Task: estimate the r2SCAN+rVV10 result for the reaction O-W(NtBu)2(NMe2)* + H2O → O-W(NtBu)2(OH)* + HNMe2 (co-reactant's ligand exchange; following O-H* + W(NtBu)2(NMe2)2 → O-W(NtBu)2(NMe2)* + HNMe2; the grafted W is bonded to one O of the surface) on α-cristobalite SiO2(101) with 4.9 single silanols per nm² (1.63 nm² cell).
Answer: TS distance between the W and O atoms that become bonded 2.53 Å, TS distance between the H and O atoms that become bonded 1.56 Å, TS distance between the H and N atoms that become bonded 1.33 Å, transition-state interatomic distance of the O–H bond broken in the reaction, smaller of two values 1.01 Å, transition-state interatomic distance of the O–H bond broken in the reaction, larger of two values 1.18 Å and d(W–N) at the TS (bond cleaved) 2.09 Å